Calculated properties

crystal	system	theory	remark	transition-state destabilization relative to the clean surface, both energies referenced to the gas (positive = less stable) [eV]
reaction Ir(EtCp)(cod)* → Ir(EtCp)* + cod* on Ir(111) precovered with 5.6 CO per nm²	1.61 nm² cell, cod: 1,5-cyclooctadiene	r²SCAN+rVV10//rev-vdW-DF2	the same calculation in rev-vdW-DF2 missed its lab check on clean surfaces' barriers; the barrier may be too high, as the path starts above the reactants' lowest state; DFT didn't follow the whole path; the clean surface's value is doubtful	0.39
Ni(CH2CHCH2)2* → Ni(CH2CHCH2)* + CH2CHCH2* on CH3-precovered (6.4 nm⁻²) Al/Ni-terminated NiAl(110)	0.94 nm² of surface per periodic cell	r²SCAN+rVV10//rev-vdW-DF2	the same calculation in rev-vdW-DF2 missed its lab check on clean surfaces' barriers; the barrier may be far too high, as the path may not begin at the reactant's lowest pose; the layer rearranges into a higher form than its reference, and a lower one may exist; it binds differently on the clean surface	1.39